{"compound": "an O vacancy near the interface of amorphous La2O3 on amorphous SiO2", "system": "5.8 Å into the amorphous La2O3 from interface 2, at a site bonded to 3 La, Fermi level at the VBM of amorphous La2O3, against O2 molecules", "method": "r2SCAN", "remark": "one site in one model; a lower structure may be missing; not checked against measurements", "ΔE_f, charge state +2 [eV]": -0.66}